Compound, Symmetry, System, Functional, Cell volume per atom [Å³/atom]
Co₃Mn, "Pm3̄m, cubic", -, PBEsol, 10.2
Zr₄CAs₄, "I4/mmm, tetragonal", at 3 GPa, MACE-MPA-0+D3(BJ) (machine-learned potential), 24.5